First-principles data

Within r2SCAN+rVV10, LiPbAuSe2 (P2/c) is found to have a m$_{e}$* of 0.32 m₀.
LuBiV$_{2}$O$_{8}$ (I-4m2, #119) was studied in r²SCAN, where its m$_{e}$* equals 1.70 m₀.
Within r²SCAN, CsIrPbH6 (P3m1) is found to have a m$_{e}$* of 0.97 m₀.
Within r2SCAN+rVV10, C$_{10}$H$_{14}$N$_{4}$S$_{2}$ (P2$_{1}$/c, #14) is found to have a m$_{e}$* of 3.10 m₀.
Ba$_{5}$(AsO$_{4}$)$_{3}$S (P2$_{1}$/m, #11) was studied in r²SCAN, where its m$_{e}$* equals 6.60 m₀.
Within r²SCAN, Dy$_{2}$Se$_{3}$ (Pnma, #62) is found to have a m$_{e}$* of 0.43 m₀.
Within r2SCAN+rVV10, HgGeF$_{5}$ (P-1, #2) is found to have a m$_{e}$* of 1.00 m₀.
Within r²SCAN, Fr$_{2}$Ga$_{2}$Sb$_{2}$O$_{7}$ (P-3m1, #164) is found to have a m$_{e}$* of 0.95 m₀.